Calculated properties

amorphous InGaZnO4 (cooled at 3 K/ps), O atom (bonded to 1 In and 2 Ga; 2.65 Å from the defect) at an O vacancy (charge +2; the missing O was bonded to 2 In and 2 Ga; nearest metals Ga at 2.0 Å, Ga at 2.3 Å, In at 2.5 Å, In at 2.5 Å and Ga at 3.0 Å) / LAK on r²SCAN geometries (remark: such values missed their lab check; a learned potential made the glass) / ¹⁷O quadrupole coupling constant (C_Q) 5.86 MHz